DFT results

Task: estimate the r²SCAN+SOC result for Pt9FeZr2 (space group P4/mmm, No. 123).
Answer: MAE/V 0.22 MJ/m³ and MCA energy 0.26 meV per magnetic atom

Q: What does r²SCAN give for 197Au Mössbauer spectroscopy of Au2SrBaP2 (space group P-3m1, No. 164)?
A: The quadrupole splitting (QS) at the Au site is 5.84 mm/s, the V_zz(Au) is 55.1 ×10²¹ V/m² and the asymmetry parameter of the electric field gradient at Au is 0.00.

Task: estimate the r²SCAN+SOC result for NiFe2Si (space group I4/mmm, No. 139).
Answer: m_L(Fe) with spins along the c direction 0.044 μ_B and Fe orbital moment for magnetization along the a axis 0.042 μ_B

Task: estimate the r²SCAN with HSE06 band edges result for tantalum incorporated on the tungsten sublattice in tetragonal WBaO4 (in the growth environment that most promotes this defect) (remark: further charges may be stable).
Answer: defect formation enthalpy with the Fermi energy at midgap 0.76 eV